DFT results

formula	symmetry	functional	remark	formation energy [eV/atom]	experiment
TiPdGe	F4̄3m	GGA-PBEsol	-	-0.67	-
BeZnTe2	P3m1	r²SCAN	-	-0.48	-
titanite-type CaGe₂O₅	C2/c	HSE	-	-2.15	-
RbNa₂TaSe₄	I4̄2m	GGA-PBEsol	-	-0.98	-
CsVCl₆	R3̄	GGA-PBEsol	-	-1.34	-
ZrCo₂P₂	P3̄m1	GGA-PBEsol	-	-1.04	-
NbW₂TiC₄	Cmm2	PET-OMat-S (machine-learned potential)	-	-0.18	-
Na₂Ag₂Br₃I	P4/mmm	DFT-LDA	-	-1.06	-
Tl₄H₄Te₃Se	P1	r2SCAN+rVV10	doubtful: it includes the strain energy of another functional's geometry	-0.07	-
Na₂AuF	R3̄m	vdW-DF2	doubtful: it relaxed to a cell whose proportions differ from the given one's by over 8%	-1.71	-
CaZnAsN	P4/nmm	BEEF-vdW	-	-0.35	-
ZrTiHfS6	Cm	r2SCAN+D3(BJ)	-	-1.77	-
Pb₂SiO₄ (dilead silicate)	I4/mmm	HSE	-	-1.62	Pb2SiO4 (phase not stated): formation enthalpy = -1363.1 kJ/mol (298 K)
Ag₂GaAlO₄	I4̄	r²SCAN	-	-1.71	-
Ga₄PAsSb₂	Pmm2	PBEsol+D4+SOC	-	-0.16	-
BaSrTiNbO₆	F4̄3m	GGA-PBEsol	-	-3.11	-